Calculated properties

| Formula | Symmetry | System | Theory | Remark | Formation energy per atom [eV atom⁻¹] |
|---|---|---|---|---|---|
| Sn3Ta2SSe9 | P3m1 | - | rev-vdW-DF2 | - | -0.49 |
| YAg2Pb2 | I4/mmm | - | LDA | doubtful: it includes the strain energy of another functional's geometry | -0.08 |
| Al₃P₂As | C2/m | C2/m site ordering | r2SCAN | - | -0.33 |
| TaTi₂Se₂Te₄ | P3m1 | - | HSE06 | doubtful: it includes the strain energy of another functional's geometry | -0.76 |
| CoMnCl₃I | P1 | - | PET-OMat-S (machine-learned potential) | not the ground state | -0.85 |
| strontium copper tungstate | C2/m | - | r2SCAN | - | -2.52 |
| TiAg₂SSe₂ | Cmc2₁ | - | PBEsol | - | -0.55 |
| TiRu₂RhAl₂ intermetallic | P4mm | - | PET-OMat-S (machine-learned potential) | - | -0.82 |
| Zr2Sn2PtSe10 | P3m1 | - | r2SCAN+rVV10 | - | -0.89 |
| La₂Li₃AlPb₄ intermetallic | P-4m2 | - | SCAN | doubtful: it includes the strain energy of another functional's geometry | -0.59 |
| Zr2MnIr2RhAl2 | P-4m2 | - | r2SCAN | - | -0.85 |
| La₅Ag₄Cd intermetallic | P4/mmm | - | PET-OMAD-S (machine-learned potential) | - | -0.34 |